Calculated properties

When bond cleavage in CH3CH(CH3)OH* yielding CH3CH(CH2)OH* and H* on the (111) facet of Ir after preadsorption of 1.9 C5H4Et per nm² (supercell area of 1.61 nm²) is calculated with harmonic transition-state theory on rev-vdW-DF2 (remark: this method missed its lab check on clean surfaces' barriers; may be too fast, as any rise to the separated fragments isn't counted), the log10 of the forward rate constant in s⁻¹ (200 °C) is 4.2, the log10 of the forward rate constant in s⁻¹ (300 °C) is 5.5 and the log10 of the forward rate constant in s⁻¹ (400 °C) is 6.5.